Relaxed structures from a DFT study of interstitial C near the interface of Al2O3 on 4H-SiC(0001)

They can include metastable forms and reference structures, such as a clean host or a free molecule. Learned potentials proposed many of the starting structures, and made any amorphous part.

A periodic cell (Al50C76H4O81Si75), relaxed in r2SCAN:
286
Lattice="11.0974 0 0 -0.4268 11.0892 0 0.2194 0.2714 24.2736" pbc="T T T"
C 8.215 0.734 0.127
C 2.353 2.293 0.151
C 10.351 3.055 0.189
C 7.339 3.693 0.232
C 4.345 4.448 0.199
C 6.519 6.63 0.244
C 0.446 8.156 0.204
C 5.225 1.453 0.283
C 3.447 7.445 0.306
C 8.704 8.886 0.271
C 5.607 9.563 0.276
C 2.628 10.29 0.251
C 1.319 5.186 0.373
C 9.477 5.938 0.434
C 0.113 0.062 0.585
Si 0.553 1.855 0.715
Si 6.509 0.208 0.82
Si 3.51 0.929 0.822
Si 8.637 2.477 0.782
Si 5.628 3.219 0.834
Si 4.775 6.165 0.797
Si 6.917 8.358 0.834
Si 2.695 3.999 0.936
Si 7.748 5.404 0.91
Si 1.73 6.958 0.887
Si 0.961 9.824 0.886
Si 9.012 10.64 0.873
Si 10.729 4.703 1.045
Si 9.932 7.656 0.99
Si 3.925 9.138 0.972
C 6.487 0.259 2.737
C 3.488 1.001 2.736
C 0.53 1.752 2.717
C 8.623 2.48 2.72
C 5.62 3.223 2.746
C 4.759 6.192 2.733
C 2.64 3.973 2.803
C 7.747 5.43 2.8
C 1.761 6.921 2.793
C 9.893 7.665 2.849
C 6.93 8.393 2.75
C 3.917 9.141 2.834
C 0.92 9.871 2.816
C 9.041 10.627 2.785
C 10.732 4.701 2.878
Si 1.793 0.517 3.385
Si 9.896 1.272 3.373
Si 6.908 1.99 3.365
Si 3.924 2.726 3.392
Si 0.94 3.482 3.424
Si 9.011 4.195 3.432
Si 6.03 4.952 3.394
Si 3.065 5.71 3.408
Si 8.176 7.159 3.428
Si 5.207 7.903 3.399
Si 2.212 8.637 3.435
Si 10.311 9.393 3.437
Si 7.317 10.119 3.396
Si 4.349 10.872 3.402
Si 0.073 6.438 3.469
C 1.769 0.527 5.291
C 9.886 1.275 5.285
C 6.893 2.003 5.278
C 3.907 2.741 5.294
C 0.92 3.475 5.313
C 9.013 4.216 5.321
C 6.026 4.966 5.297
C 3.051 5.708 5.309
C 0.063 6.442 5.346
C 8.167 7.179 5.321
C 5.19 7.918 5.304
C 2.194 8.656 5.329
C 10.304 9.406 5.323
C 7.318 10.134 5.296
C 4.332 10.883 5.299
Si 6.462 0.283 5.92
Si 3.476 1.022 5.923
Si 0.491 1.756 5.929
Si 8.587 2.497 5.928
Si 5.615 3.24 5.917
Si 2.631 3.978 5.928
Si 10.724 4.712 5.943
Si 7.732 5.455 5.938
Si 4.756 6.199 5.94
Si 9.872 7.678 5.948
Si 6.887 8.413 5.944
Si 3.91 9.156 5.937
Si 0.916 9.893 5.938
Si 9.02 10.64 5.926
Si 1.771 6.931 5.958
C 6.446 0.286 7.809
C 3.462 1.031 7.81
C 0.48 1.763 7.816
C 8.572 2.505 7.821
C 5.606 3.256 7.81
C 2.613 3.989 7.82
C 10.719 4.722 7.828
C 7.734 5.472 7.822
C 4.747 6.212 7.832
C 1.763 6.939 7.845
C 9.867 7.694 7.824
C 6.874 8.428 7.835
C 3.893 9.167 7.836
C 0.909 9.895 7.826
C 9.01 10.649 7.813
Si 8.141 0.778 8.449
Si 5.172 1.531 8.432
Si 2.188 2.266 8.447
Si 10.283 2.992 8.442
Si 10.723 11.125 8.448
Si 7.303 3.763 8.469
Si 4.322 4.485 8.452
Si 1.327 5.214 8.468
Si 9.438 5.975 8.46
Si 6.457 6.698 8.476
Si 3.467 7.445 8.48
Si 0.475 8.169 8.47
Si 8.581 8.925 8.461
Si 5.596 9.659 8.486
Si 2.609 10.403 8.464
C 8.114 0.781 10.344
C 5.158 1.553 10.302
C 10.261 2.991 10.324
C 4.305 4.492 10.348
C 9.443 6.002 10.333
C 8.569 8.942 10.339
C 10.719 11.12 10.336
C 2.18 2.284 10.355
C 7.297 3.792 10.392
C 1.31 5.213 10.374
C 6.455 6.706 10.364
C 3.451 7.455 10.386
C 0.475 8.167 10.369
C 5.578 9.671 10.405
C 2.596 10.423 10.368
Si 0.461 1.768 10.913
Si 8.544 2.503 10.902
Si 8.991 10.66 10.94
Si 6.398 0.322 10.997
Si 3.466 1.068 10.957
Si 5.583 3.268 10.954
Si 2.597 4.008 10.957
Si 10.673 4.73 10.965
Si 7.77 5.538 11.048
Si 4.75 6.219 10.97
Si 1.743 6.925 10.987
Si 9.847 7.725 10.989
Si 6.867 8.43 11.018
Si 3.867 9.186 11.006
Si 0.897 9.888 10.975
H 0.473 1.742 12.394
H 4.72 6.182 12.463
O 6.187 0.471 12.639
O 3.57 1.164 12.626
O 8.423 2.431 12.559
O 5.52 3.189 12.622
O 2.687 4.037 12.632
O 10.538 4.674 12.55
O 9.739 7.908 12.643
O 6.908 8.303 12.614
O 0.874 9.704 12.63
O 9.078 10.757 12.576
O 7.992 5.691 12.687
O 1.824 6.89 12.657
O 3.734 9.325 12.659
Al 3.857 2.896 13.609
Al 8.1 7.47 13.598
Al 4.247 10.948 13.553
Al 6.839 2.3 13.693
Al 9.227 4.201 13.651
Al 2.026 8.567 13.707
Al 10.182 9.458 13.739
Al 9.547 1.11 13.766
Al 2.493 5.525 13.92
O 10.237 2.72 14.207
O 10.505 11.189 14.427
O 7.609 3.769 14.531
O 7.948 1.047 14.615
O 4.977 1.875 14.642
O 2.707 10.279 14.637
O 3.793 4.442 14.722
O 2.88 7.206 14.74
O 8.715 8.911 14.66
O 2.007 1.887 14.797
O 0.471 8.727 14.823
Al 1.131 11.235 14.845
O 1.125 4.756 14.949
Al 0.65 2.988 15.04
O 9.535 5.407 15.021
O 5.226 10.438 15.107
O 7.434 6.911 15.235
Al 7.61 5.179 15.626
Al 7.089 0.177 15.833
Al -0.063 5.748 15.846
Al 3.906 9.727 16.091
Al 8.096 8.403 16.259
Al 4.73 1.602 16.366
Al 4.291 4.572 16.406
Al 2.944 7.32 16.497
O 6.049 4.49 16.574
O 0.638 10.763 16.608
O 11.044 2.536 16.672
O 1.039 6.955 16.744
Al 0.43 8.75 16.669
O 6.41 1.571 16.849
O 4.598 8.136 16.855
O 2.36 9.019 16.903
O 7.365 10.083 16.952
O 3.589 11.238 17.03
O 9.717 8.443 17.11
O 3.948 2.968 17.182
O 3.209 5.732 17.25
O 8.352 4.761 17.284
Al 0.3 1.04 17.502
Al 7.036 3.194 17.534
O 10.839 5.121 17.502
Al 9.959 3.595 17.719
O 7.278 7.434 17.78
Al 2.077 10.693 17.827
O 8.617 2.42 17.893
O 1.87 1.287 18.235
Al 1.409 5.706 18.165
Al 5.585 7.806 18.32
Al 8.442 6.197 18.36
Al 2.814 2.738 18.473
O 1.672 4.034 18.62
O 0.502 9.038 18.65
Al 7.098 10.335 18.736
O 10.401 0.343 18.805
Al 9.877 8.635 18.932
O 5.581 9.508 19.055
O 6.292 3.414 19.215
O 9.74 6.934 19.326
Al 9.145 1.601 19.427
O 10.457 2.896 19.371
O 2.54 10.254 19.429
O 7.466 0.851 19.517
O 5.402 6.398 19.554
O 8.293 9.347 19.557
O 1.59 6.694 19.688
O 8.068 5.328 19.837
Al 1.857 8.565 19.828
Al 6.384 4.994 20.048
O 3.634 8.262 20.046
Al 4.188 10.159 20.038
Al 0.966 3.2 20.103
O 2.736 2.682 20.214
O 4.834 0.929 20.253
Al 6.222 2.018 20.376
Al 10.448 10.964 20.502
Al 9.396 6.153 20.944
O 10.214 9.28 20.917
Al 4.374 7.029 20.973
O 9.544 0.833 21.137
O 0.583 4.507 21.126
Al 3.669 1.843 21.408
Al 1.483 6.004 21.422
Al 8.45 9.103 21.408
C 1.241 0.769 21.479
O 0.821 1.966 21.586
O 4.976 3.074 21.555
O 3.393 5.659 21.592
O 1.526 8.898 21.625
O 8.244 7.341 21.676
O 7.447 2.299 21.756
O 10.92 6.83 21.784
O 4.256 10.152 21.839
O 2.441 0.48 21.866
O 6.478 5.13 21.872
O 5.687 7.84 21.891
O 7.156 10.251 21.968
O 9.249 4.659 22.073
Al 8.291 0.807 22.384
Al 7.682 3.908 22.549
Al -0.031 8.47 22.474
Al 4.112 4.274 22.579
Al 6.861 6.751 22.582
Al 5.661 9.494 22.626
Al 10.888 4.24 22.706
Al 2.766 9.658 22.695
O 2.97 2.834 23.009
O 9.364 9.194 23.113
O 1.262 5.266 23.225
O 3.464 8.032 23.168
H 5.466 1.743 23.459
H 9.738 6.263 23.62

A periodic cell (Al50C76H4O81Si75, charge -3, net moment 1 μB), relaxed in r2SCAN:
286
Lattice="11.0974 0 0 -0.4268 11.0892 0 0.2194 0.2714 24.2736" pbc="T T T"
C 8.202 0.718 0.142
C 2.335 2.275 0.177
C 10.347 2.999 0.211
C 7.341 3.683 0.246
C 4.343 4.444 0.211
C 6.521 6.627 0.247
C 0.448 8.152 0.206
C 0.102 0.016 0.271
C 5.221 1.446 0.299
C 1.31 5.138 0.321
C 3.44 7.452 0.262
C 8.697 8.877 0.27
C 5.601 9.557 0.291
C 2.623 10.295 0.282
C 9.476 5.918 0.429
Si 0.519 1.713 0.699
Si 6.517 0.203 0.825
Si 3.497 0.926 0.825
Si 8.647 2.449 0.779
Si 5.629 3.212 0.831
Si 4.769 6.168 0.773
Si 1.71 6.938 0.821
Si 6.926 8.363 0.831
Si 0.883 9.886 0.84
Si 9.116 10.652 0.81
Si 2.675 3.968 0.928
Si 7.755 5.394 0.902
Si 10.719 4.65 0.992
Si 9.933 7.643 0.967
Si 3.902 9.139 0.962
C 0.539 1.762 2.718
C 8.62 2.466 2.731
C 4.756 6.191 2.726
C 6.484 0.249 2.751
C 3.488 0.995 2.752
C 5.618 3.216 2.753
C 2.637 3.967 2.805
C 7.747 5.423 2.802
C 1.761 6.906 2.76
C 9.892 7.656 2.842
C 6.928 8.388 2.756
C 3.912 9.13 2.836
C 0.922 9.858 2.789
C 9.033 10.613 2.76
C 10.736 4.688 2.856
Si 9.914 1.252 3.347
Si 1.773 0.506 3.365
Si 6.911 1.98 3.359
Si 3.917 2.717 3.383
Si 0.93 3.451 3.41
Si 9.02 4.182 3.412
Si 6.028 4.947 3.379
Si 3.058 5.702 3.385
Si 0.072 6.422 3.434
Si 8.18 7.156 3.413
Si 5.205 7.901 3.386
Si 2.189 8.639 3.405
Si 10.315 9.399 3.405
Si 7.341 10.122 3.381
Si 4.343 10.864 3.393
C 1.768 0.518 5.293
C 9.885 1.266 5.285
C 6.89 1.995 5.285
C 3.904 2.735 5.299
C 0.92 3.475 5.319
C 9.015 4.209 5.318
C 6.025 4.96 5.296
C 3.051 5.702 5.304
C 0.064 6.435 5.333
C 8.166 7.172 5.32
C 5.19 7.91 5.305
C 2.193 8.643 5.32
C 10.301 9.399 5.315
C 7.315 10.127 5.3
C 4.328 10.873 5.305
Si 6.461 0.271 5.911
Si 3.469 1.013 5.911
Si 0.49 1.749 5.913
Si 8.591 2.486 5.914
Si 5.611 3.233 5.907
Si 2.624 3.974 5.917
Si 10.729 4.706 5.929
Si 7.734 5.448 5.923
Si 4.754 6.193 5.926
Si 1.77 6.927 5.939
Si 9.875 7.676 5.928
Si 6.887 8.409 5.932
Si 3.902 9.145 5.922
Si 0.914 9.884 5.918
Si 9.022 10.633 5.91
C 6.443 0.279 7.813
C 3.46 1.025 7.813
C 0.478 1.758 7.818
C 8.57 2.499 7.822
C 5.603 3.251 7.812
C 2.613 3.985 7.822
C 10.716 4.718 7.829
C 7.732 5.465 7.821
C 4.744 6.205 7.833
C 1.761 6.932 7.842
C 9.866 7.687 7.82
C 6.872 8.42 7.836
C 3.891 9.159 7.837
C 0.907 9.887 7.824
C 9.008 10.642 7.814
Si 8.14 0.771 8.441
Si 5.169 1.525 8.427
Si 2.185 2.26 8.44
Si 10.281 2.986 8.434
Si 4.319 4.478 8.447
Si 10.722 11.117 8.439
Si 7.302 3.756 8.461
Si 1.325 5.209 8.46
Si 9.437 5.97 8.451
Si 6.456 6.692 8.468
Si 3.463 7.439 8.472
Si 0.473 8.162 8.46
Si 8.58 8.919 8.452
Si 5.593 9.653 8.479
Si 2.605 10.396 8.457
C 8.11 0.775 10.345
C 5.155 1.548 10.304
C 10.257 2.986 10.325
C 9.439 5.997 10.332
C 8.567 8.936 10.34
C 10.716 11.113 10.337
C 2.177 2.279 10.356
C 7.294 3.786 10.395
C 4.303 4.486 10.351
C 1.308 5.208 10.375
C 6.453 6.7 10.365
C 3.447 7.45 10.388
C 0.471 8.159 10.369
C 5.575 9.664 10.407
C 2.593 10.417 10.37
Si 0.458 1.762 10.909
Si 8.54 2.496 10.9
Si 8.988 10.655 10.939
Si 6.394 0.316 10.998
Si 3.462 1.062 10.954
Si 5.58 3.261 10.957
Si 2.594 4.003 10.957
Si 10.67 4.726 10.96
Si 7.769 5.533 11.046
Si 4.748 6.214 10.967
Si 1.74 6.92 10.989
Si 9.844 7.72 10.989
Si 6.866 8.424 11.016
Si 3.864 9.181 11.008
Si 0.893 9.879 10.973
H 0.469 1.737 12.389
O 10.537 4.677 12.547
H 4.719 6.178 12.46
O 6.18 0.462 12.64
O 3.566 1.162 12.624
O 8.415 2.419 12.559
O 5.515 3.184 12.628
O 2.681 4.034 12.635
O 9.735 7.907 12.647
O 6.911 8.299 12.615
O 0.867 9.686 12.628
O 9.069 10.754 12.578
O 7.994 5.689 12.686
O 1.821 6.885 12.661
O 3.735 9.322 12.662
Al 3.832 2.883 13.622
Al 8.101 7.474 13.61
Al 4.24 10.947 13.561
Al 6.839 2.308 13.7
Al 9.23 4.219 13.658
Al 2.015 8.573 13.724
Al 9.544 1.112 13.763
Al 10.185 9.456 13.751
Al 2.487 5.526 13.931
O 10.235 2.726 14.198
O 10.511 11.195 14.412
O 7.615 3.78 14.529
O 7.945 1.047 14.618
O 4.964 1.869 14.647
O 2.698 10.288 14.631
O 3.786 4.44 14.726
O 2.875 7.207 14.747
O 8.719 8.908 14.676
O 2.009 1.903 14.78
O 0.463 8.726 14.838
Al 1.126 11.25 14.88
O 1.118 4.757 14.955
O 9.545 5.42 15.021
Al 0.641 2.989 15.051
O 5.227 10.433 15.109
O 7.431 6.912 15.234
Al 7.605 5.186 15.647
Al 7.086 0.183 15.85
Al -0.06 5.751 15.87
Al 3.913 9.726 16.11
Al 8.097 8.406 16.294
Al 4.728 1.614 16.381
Al 4.289 4.578 16.416
Al 2.943 7.326 16.512
O 6.047 4.489 16.56
O 0.62 10.78 16.618
O 11.031 2.527 16.661
Al 0.42 8.753 16.708
O 6.411 1.588 16.839
O 1.043 6.952 16.757
O 4.598 8.14 16.875
O 2.359 9.029 16.88
O 7.363 10.087 16.959
O 3.585 11.244 17.016
O 9.713 8.454 17.143
O 3.95 2.978 17.19
O 3.228 5.744 17.25
O 8.346 4.786 17.288
O 10.821 5.131 17.519
Al 0.285 1.059 17.568
Al 7.032 3.215 17.559
Al 9.962 3.593 17.731
O 7.268 7.424 17.785
Al 2.068 10.703 17.831
O 8.609 2.438 17.894
O 1.896 1.304 18.195
Al 1.388 5.725 18.22
Al 8.468 6.221 18.4
Al 5.575 7.81 18.37
Al 2.813 2.755 18.491
O 1.668 4.043 18.588
O 0.53 9.032 18.634
O 10.366 0.3 18.813
Al 7.098 10.333 18.763
Al 9.899 8.685 19.007
O 5.565 9.532 19.042
O 6.292 3.443 19.219
O 10.5 2.829 19.315
Al 9.127 1.581 19.425
O 9.772 6.954 19.355
O 2.555 10.262 19.413
O 7.438 0.862 19.492
O 5.413 6.415 19.603
O 8.248 9.298 19.571
O 1.615 6.731 19.704
O 8.115 5.297 19.841
Al 1.869 8.595 19.865
Al 4.191 10.204 20.046
Al 0.957 3.213 20.136
Al 6.419 5.016 20.083
O 3.654 8.288 20.072
O 4.806 0.97 20.201
O 2.71 2.719 20.219
Al 6.187 2.052 20.401
Al 10.481 11.085 20.608
O 10.206 9.361 20.892
O 0.468 4.632 20.976
Al 9.512 6.092 20.993
O 9.489 0.903 21.12
Al 4.356 7.076 21.061
Al 3.619 1.854 21.422
Al 8.452 9.077 21.426
O 4.952 3.098 21.523
Al 1.444 6.01 21.47
C 1.126 0.927 21.599
O 3.386 5.682 21.631
O 1.521 9.004 21.625
O 8.286 7.288 21.655
O 0.725 2.294 21.756
O 7.405 2.292 21.776
O 10.966 6.92 21.811
O 4.269 10.225 21.837
O 2.415 0.596 21.92
O 6.527 5.123 21.891
O 5.735 7.855 21.897
O 7.156 10.247 21.971
O 9.324 4.551 22.076
Al 8.284 0.808 22.413
Al -0.018 8.557 22.516
Al 7.733 3.892 22.569
Al 11.009 3.855 22.606
Al 4.103 4.27 22.599
Al 6.904 6.75 22.589
Al 5.641 9.503 22.646
Al 2.725 9.837 22.693
O 3.019 2.837 23.032
O 3.509 8.127 23.122
O 9.33 9.129 23.102
O 1.258 5.128 23.162
H 5.461 1.732 23.475
H 9.763 6.205 23.616

A periodic cell (Al50C76H4O81Si75, charge -4), relaxed in r2SCAN:
286
Lattice="11.0974 0 0 -0.4268 11.0892 0 0.2194 0.2714 24.2736" pbc="T T T"
C 2.284 2.281 0.13
C 8.171 0.726 0.162
C 7.309 3.688 0.245
C 4.311 4.441 0.197
C 6.492 6.626 0.246
C 0.414 8.155 0.217
C 0.064 0.018 0.251
C 5.19 1.452 0.292
C 1.257 5.133 0.282
C 3.41 7.462 0.275
C 8.665 8.878 0.285
C 5.571 9.557 0.297
C 2.592 10.309 0.263
C 10.277 3.027 0.362
C 9.446 5.93 0.455
Si 0.476 1.72 0.685
Si 6.483 0.206 0.825
Si 3.46 0.941 0.797
Si 8.59 2.454 0.83
Si 5.596 3.215 0.826
Si 4.739 6.168 0.768
Si 1.676 6.942 0.804
Si 6.896 8.364 0.836
Si 0.852 9.895 0.823
Si 9.085 10.655 0.816
Si 2.635 3.965 0.891
Si 7.724 5.398 0.908
Si 9.904 7.654 0.986
Si 3.872 9.151 0.964
Si 10.684 4.675 1.053
C 3.458 1.002 2.738
C 0.513 1.761 2.722
C 4.731 6.191 2.724
C 6.455 0.253 2.754
C 8.578 2.467 2.766
C 5.591 3.22 2.753
C 2.605 3.97 2.783
C 7.722 5.425 2.81
C 1.735 6.904 2.753
C 6.903 8.389 2.761
C 3.885 9.138 2.837
C 0.898 9.863 2.782
C 9.009 10.618 2.767
C 10.716 4.705 2.896
C 9.87 7.662 2.858
Si 1.749 0.509 3.363
Si 9.889 1.255 3.357
Si 6.876 1.981 3.376
Si 3.888 2.722 3.373
Si 0.908 3.45 3.414
Si 8.992 4.187 3.43
Si 6.003 4.949 3.382
Si 3.033 5.702 3.377
Si 8.156 7.159 3.421
Si 5.178 7.904 3.385
Si 2.164 8.642 3.399
Si 10.294 9.405 3.409
Si 7.316 10.125 3.383
Si 4.315 10.871 3.39
Si 0.053 6.435 3.454
C 1.753 0.518 5.294
C 9.868 1.268 5.292
C 6.868 1.997 5.296
C 3.885 2.738 5.295
C 0.905 3.474 5.323
C 8.998 4.213 5.33
C 6.008 4.961 5.299
C 3.033 5.702 5.3
C 0.05 6.44 5.347
C 8.15 7.174 5.327
C 5.171 7.911 5.304
C 2.176 8.642 5.317
C 10.287 9.401 5.318
C 7.298 10.13 5.301
C 4.309 10.876 5.302
Si 6.442 0.271 5.914
Si 3.452 1.014 5.912
Si 0.476 1.747 5.919
Si 8.574 2.487 5.922
Si 5.593 3.235 5.913
Si 2.609 3.975 5.92
Si 10.716 4.707 5.937
Si 7.718 5.45 5.932
Si 4.736 6.195 5.928
Si 1.758 6.928 5.946
Si 9.861 7.679 5.936
Si 6.87 8.411 5.934
Si 3.885 9.147 5.922
Si 0.9 9.885 5.922
Si 9.007 10.633 5.915
C 6.434 0.278 7.81
C 3.452 1.025 7.812
C 0.471 1.754 7.821
C 8.564 2.498 7.827
C 5.595 3.252 7.816
C 2.606 3.984 7.823
C 10.71 4.716 7.833
C 7.723 5.465 7.826
C 4.734 6.206 7.833
C 1.755 6.931 7.845
C 9.858 7.686 7.824
C 6.863 8.42 7.834
C 3.881 9.159 7.835
C 0.9 9.884 7.825
C 9.002 10.639 7.813
Si 8.134 0.765 8.44
Si 5.163 1.524 8.429
Si 2.18 2.259 8.444
Si 10.277 2.984 8.442
Si 10.717 11.113 8.446
Si 7.298 3.755 8.472
Si 4.312 4.479 8.453
Si 1.321 5.208 8.468
Si 9.431 5.968 8.456
Si 6.447 6.693 8.471
Si 3.457 7.44 8.479
Si 0.468 8.159 8.467
Si 8.573 8.916 8.457
Si 5.585 9.653 8.479
Si 2.598 10.395 8.464
C 8.115 0.763 10.33
C 5.158 1.548 10.3
C 10.263 2.982 10.33
C 9.442 5.994 10.331
C 8.567 8.929 10.339
C 10.719 11.104 10.341
C 2.181 2.275 10.353
C 7.304 3.782 10.405
C 4.304 4.485 10.354
C 1.311 5.206 10.379
C 6.45 6.702 10.361
C 3.448 7.451 10.393
C 0.473 8.151 10.371
C 5.576 9.666 10.398
C 2.591 10.415 10.376
Si 0.465 1.754 10.913
Si 8.549 2.478 10.905
Si 8.991 10.645 10.945
Si 6.401 0.316 10.991
Si 3.467 1.061 10.961
Si 5.587 3.261 10.96
Si 2.595 3.997 10.968
Si 10.672 4.725 10.962
Si 4.749 6.214 10.971
Si 1.745 6.917 11.008
Si 9.847 7.716 10.997
Si 6.864 8.427 11.016
Si 3.87 9.184 11.015
Si 0.895 9.865 10.992
Si 7.771 5.542 11.054
H 0.492 1.722 12.389
O 8.445 2.328 12.545
O 10.549 4.703 12.549
H 4.728 6.18 12.462
O 6.2 0.471 12.629
O 3.586 1.165 12.624
O 5.539 3.184 12.621
O 2.679 4.017 12.636
O 9.745 7.903 12.649
O 6.905 8.325 12.614
O 0.869 9.645 12.637
O 9.081 10.732 12.578
O 7.984 5.756 12.673
O 1.836 6.879 12.675
O 3.768 9.336 12.659
Al 3.86 2.891 13.632
Al 8.094 7.468 13.593
Al 4.253 10.948 13.557
Al 6.876 2.28 13.687
Al 9.363 4.19 13.738
Al 9.568 1.082 13.762
Al 1.993 8.56 13.789
Al 10.204 9.433 13.788
Al 2.497 5.53 13.974
O 10.318 2.681 14.157
O 7.719 3.761 14.441
O 10.53 11.167 14.418
O 7.977 1.026 14.632
O 5.014 1.89 14.643
O 2.686 10.276 14.629
O 3.819 4.448 14.696
O 8.716 8.888 14.678
O 2.045 1.889 14.8
O 2.833 7.195 14.799
O 0.469 8.732 14.895
O 1.158 4.729 14.984
Al 1.122 11.251 14.967
Al 0.69 2.972 15.072
O 5.231 10.449 15.068
O 9.671 5.313 15.15
O 7.51 6.832 15.21
Al 7.652 5.1 15.629
Al 6.675 11.218 15.837
Al 0.064 5.658 16.06
Al 3.905 9.751 16.085
Al 8.14 8.341 16.298
Al 4.774 1.649 16.388
O 6.149 4.322 16.42
Al 4.43 4.595 16.358
O 10.998 2.565 16.643
Al 3.003 7.298 16.592
O 0.638 10.879 16.703
O 4.677 8.302 16.803
Al 0.484 8.695 16.783
O 6.458 1.526 16.852
O 1.089 6.883 16.893
O 2.366 9.031 16.9
O 7.377 10.028 16.952
O 3.605 11.277 16.972
O 4.033 3.025 17.172
O 3.908 5.966 17.224
O 9.747 8.403 17.157
O 8.313 4.608 17.27
Al 7.072 3.153 17.551
Al 9.918 3.53 17.746
O 7.364 7.302 17.746
Al 0.314 1.209 17.753
O 10.508 5.244 17.754
Al 2.108 10.826 17.819
O 1.756 4.375 17.933
O 8.629 2.345 18.003
O 1.991 1.455 18.196
Al 5.61 7.695 18.22
Al 2.727 3.055 18.345
Al 8.717 6.117 18.308
O 0.527 9.031 18.675
Al 7.072 10.264 18.747
Al 0.924 5.636 18.775
O 9.987 11.263 18.868
Al 9.897 8.729 19.01
O 5.569 9.441 19.032
O 10.704 2.611 19.182
O 6.351 3.441 19.216
O 9.846 7.003 19.41
O 2.568 10.301 19.386
O 7.439 0.778 19.531
Al 9.155 1.431 19.455
O 5.469 6.424 19.601
O 8.24 9.274 19.583
O 8.23 5.282 19.794
O 1.651 6.865 19.83
Al 1.869 8.663 19.892
Al 6.517 5.042 20.019
Al 4.215 10.181 20.016
O 4.802 1.003 20.105
O 2.742 3.116 20.105
O 3.638 8.346 20.147
Al 6.217 2.036 20.373
Al 0.927 2.913 20.44
O 0.587 4.743 20.422
Al 10.517 11.012 20.674
O 10.183 9.309 20.95
C 1.45 0.923 21.017
Al 9.492 6.136 20.992
Al 4.373 7.049 20.98
O 9.505 0.8 21.15
Al 3.603 1.966 21.175
Al 1.442 5.97 21.449
Al 8.426 9.071 21.432
O 4.965 3.084 21.524
O 2.515 0.595 21.703
O 3.385 5.699 21.657
O 8.256 7.289 21.659
O 1.489 9.077 21.662
O 7.441 2.286 21.76
O 6.561 5.117 21.841
O 4.295 10.264 21.82
O 10.962 6.874 21.851
O 5.702 7.833 21.908
O 0.235 2.556 21.966
O 7.143 10.231 22.006
O 9.308 4.627 22.1
Al 8.284 0.792 22.43
Al -0.032 8.533 22.523
Al 7.718 3.892 22.556
Al 4.075 4.252 22.575
Al 6.877 6.737 22.581
Al 5.617 9.483 22.645
Al 2.762 9.83 22.678
Al 10.808 3.905 22.822
O 2.933 2.853 22.97
O 1.154 5.086 23.105
O 3.516 8.167 23.15
O 9.301 9.103 23.129
H 5.423 1.736 23.468
H 9.752 6.228 23.643
